DFT results

| crystal | system | theory | result |
|---|---|---|---|
| gaseous CuCl(CNMe) | name: chloro(methyl isocyanide)copper | ωB97X-D3(BJ) | Cu Hirshfeld charge 0.31 e; Cl Hirshfeld charge -0.46 e; Hirshfeld charge on the methyl isocyanide ligand 0.15 e |
| gaseous Cu(PMe3)⁺ | singlet, cation of: (trimethylphosphine)copper | ωB97X-D3(BJ) | Cu Hirshfeld charge 0.51 e; Hirshfeld charge on the trimethylphosphine ligand 0.49 e |
| gaseous CuCl(PH3)⁺ | doublet, cation of: chloro(phosphine)copper | ωB97X-D3(BJ) | Cu Hirshfeld charge 0.57 e; Cl Hirshfeld charge 0.02 e; sum of Hirshfeld atomic charges over the phosphine ligand 0.41 e; Hirshfeld atomic spin population of copper 0.39; Hirshfeld atomic spin population of chlorine 0.58; integrated Hirshfeld spin density on the phosphine ligand 0.03 |
| gaseous CuS⁻ | singlet, anion of: copper monosulfide | ωB97X-D3(BJ) | Cu Hirshfeld charge -0.10 e; S Hirshfeld charge -0.90 e |
| gaseous CuCl(py)⁺ | doublet, cation of: chloro(pyridine)copper | ωB97X-D3(BJ) | Cu Hirshfeld charge 0.66 e; Cl Hirshfeld charge -0.08 e; Hirshfeld charge on the pyridine ligand 0.42 e; Hirshfeld atomic spin population of copper 0.52; Hirshfeld atomic spin population of chlorine 0.43; Hirshfeld spin population on the pyridine ligand 0.04 |
| gaseous Cu(C2H4)⁻ | singlet, in loosely held pieces, anion of: (ethylene)copper | ωB97X-D3(BJ) | Cu Hirshfeld charge -0.89 e |
| gaseous CuCl(PMe3)⁺ | doublet, cation of: chloro(trimethylphosphine)copper | ωB97X-D3(BJ) | Cu Hirshfeld charge 0.58 e; Cl Hirshfeld charge -0.22 e; Hirshfeld charge on the trimethylphosphine ligand 0.63 e; Hirshfeld atomic spin population of copper 0.47; Hirshfeld atomic spin population of chlorine 0.27; PMe3 Hirshfeld spin population 0.26 |